Compound	Case	Method	Remark	Result
NbCl5 on 1 ML H-capped Si(111) (one H atop each top Si)	adsorbed without dissociation, 0.87/nm²	r²SCAN+rVV10	not checked against measurements	adsorption energy (negative if bound) -0.38 eV
O3 adsorbed on Ru(0001) precovered with 1.3 dmbd per nm²	1.59 nm² cell, dmbd: 2,3-dimethylbutadiene	RPBE//rev-vdW-DF2	the same calculation in rev-vdW-DF2 missed its lab check on clean surfaces; includes a transfer of charge that depends on the cell, and is probably overstated; an adsorbed state may be short-lived; only a state on top of the layer, and a chemisorbed one may have been missed; it may split as it lands	adsorption energy E_ads (negative = bound) -0.40 eV
RhCl(PF3)2 adsorbed on O-precovered Rh(111) with 5.1 O atoms per nm²	surface cell area 1.57 nm²	r²SCAN+rVV10//rev-vdW-DF2	the same calculation in rev-vdW-DF2 missed its lab check on clean surfaces; the slab's lower magnetic state isn't used	adsorption energy E_ads (negative = bound) -3.09 eV
Mo(PhMe)2 adsorbed on Mo(110) precovered with 9.1 H per nm²	1.75 nm² cell	RPBE//rev-vdW-DF2	the same calculation in rev-vdW-DF2 missed its lab check on clean surfaces	adsorption energy E_ads (negative = bound) 0.48 eV; change in E_ads with respect to the pristine surface (positive = less strongly bound) 0.43 eV